Computed values

compound & space group & theory & formation energy [eV per atom] \\
\hline
antiperovskite Sc3InB & Pm-3m & r2SCAN & -0.5 \\
Yb3As2 & R-3 & r2SCAN & -1.4 \\
Zr$_2$FeCo$_3$ & #166 & r2SCAN & -0.2 \\
RbCoCl3 & Pm-3m & HSE06 & -1.5 \\